Calculated properties

compound, symmetry, case, functional, remark, result
Mg in place of Hf at the 180° domain wall on (010) in polar orthorhombic (Pca21) HfO2, -, "with the tetragonal pattern reversed and the polar layers in register, which is locally Pbca, charge -2, defect at (0, 0, 0) of the non-polar parent's cell, one defect per 53 Å² of wall", r²SCAN+rVV10, "not checked against measurements; uncorrected for its images' field, which can attract the wall", binding energy to the wall (positive if they attract) 0.039 eV; size of its energy difference between the two domains 0.000 eV
(11-20)-plane 180° domain wall of wz-Al0.583In0.417N, -, "{11-20} inversion domain boundary, 240 sites, one random draw of the alloy disorder", LDA on r²SCAN+rVV10 geometries, not checked against measurements, "wall energy 279 mJ/m²; mean barrier for the wall to move one step, held flat 305 mJ/m²"
amorphous MoO3 with 4.1 OH per nm² (a model of molybdenum's native oxide), -, "reaction OH* + AcOH → OAc* + H2O (AcOH = acetic acid), 1.46 nm² cell, gas at 10 Pa", transition-state theory on rev-vdW-DF2//r²SCAN+rVV10, this method missed its lab check on sticking probabilities; a lower path may exist; one patch of a glass that a learned potential made, Arrhenius activation energy of the reaction from the adsorbed state (250 °C) 0.61 eV; log10 of the rate constant of the reaction from the adsorbed state in s⁻¹ (250 °C) 6.3; log10 of the reverse rate constant in s⁻¹ (250 °C) 12.1; log10 of the reaction probability per collision (250 °C) -2.3
isolated neutral Ni–Ag atom pair, -, in the lowest electronic state located, scalar-relativistic r²SCAN, -, highest occupied orbital energy (2.2 Å apart) -3.81 eV
amorphous Al2O3 with 7.2 OH per nm², -, "reaction [C4H10O3Si]H* + MoCl5 → [C4H10O3Si]MoCl4* + HCl at a full inhibitor layer of butyltrihydroxysilane (bound by Si(nBu)(OH)3 + OH* → SiC4H11O3* + H2O; 3.6 per nm²), less one molecule per cell,, 1.11 nm² cell", optB88-vdW//r²SCAN+rVV10, not checked against measurements; one patch of a glass that a learned potential made; the reference layer relaxed to a lower form; the slab has a lower form, transition-state energy (relative to the separated reactants) -0.52 eV; activation barrier (from the adsorbed state) 0.89 eV; reaction energy (from the separated reactants to the separated products) -0.89 eV
intact O2 molecule in the interstitial space of amorphous In–Ga–Zn oxide (In/Ga/Zn = 1/1/4), -, "cavity-adjacent site, triplet η¹-O2 on Zn when q = 0, r(Zn–O) = 2.48 Å, terminal O not metal-coordinated", DFT-r2SCAN, "a learned potential made the glass; not checked against measurements, and a related check on crystals missed; one site in one model", effective correlation energy U 0.16 eV
"N-adatom 2×2 surface of GaN(0001), covered with H", -, "reaction B(C2H5)3(g) + H* → B(C2H5)2* + C2H6(g) (exchange with a surface group; the molecule's C atom bonds to the surface group's H atom, and the rest of the molecule stays on the surface) at a surface N adatom, 1.05 nm² surface cell", rev-vdW-DF2//r²SCAN+rVV10, not checked against measurements; a higher saddle may lie on the way, activation barrier (from an intermediate) 1.43 eV; transition-state energy (relative to the separated reactants) -0.42 eV; reverse barrier (from an intermediate) 1.69 eV
NiSi, Pnma, "free-standing 0.42 nm diameter [100] nanowire, 6 atoms per repeat, as Ni3Si3, 300 K, current along the wire", PBEsol on rescaled r²SCAN geometries, "not checked against measurements; partly reconstructed from the ideal cut; gapped, so only thermal carriers conduct and the value is very unsure", ballistic conductance 0.0438 G₀; ballistic conductance per cross-sectional area 0.0244 ×10¹⁵ S/m²; ratio to the bulk's ballistic conductance per area 0.0374; ratio to the bulk's conductivity (at the same constant relaxation time) 0.0095